compound; symmetry; method; remark; electron effective mass m* [mₑ]
YInNb₂O₈; P2, no. 3; EV93; -; 2.12
TiAsPS₆; R3, no. 146; DFT (LDA); -; 1.60
CuSiSbS; R3m, no. 160; DFT-r2SCAN; -; 0.23
InScMo₂O₈; P-3m1, no. 164; TM; doubtful; 1.40
Hf₂TaNb₅S₁₂; P1, no. 1; DFT (LDA); -; 0.53
Hg₂SiSe₄; I-4, no. 82; LMBJ; -; 0.20
In₂Ga₂S₃Se; R3m, no. 160; HSE06+D3(BJ); -; 0.17
Na₂ScGaS₄; I-4, no. 82; MS-PBEl; -; 0.88
Pb₃SSeTe; P3m1, no. 156; DFT-PBEsol; -; 0.36
Sc3SbGa4O12; P2; DFT-r2SCAN; -; 0.94
Al2In2BiAsSb2; Fmm2; DFT-r2SCAN; -; 0.04
CsYS₂O₈; P-3m1, no. 164; DFT-r2SCAN; -; 0.88
Cs₃AgBr₂; I4/mmm, no. 139; MS0; -; 0.47
MgPbSn₂Te₄; P2/m, no. 10; DFT-HSE06; doubtful: the gap is so narrow that the bands may be inverted; 0.20
half-Heusler HfNiPb; -; DFT-PBEsol; doubtful: the gap is so narrow that the bands may be inverted; 0.49
HgBe₃S₃Se; R3m, no. 160; PBEsol+D3(BJ); -; 0.32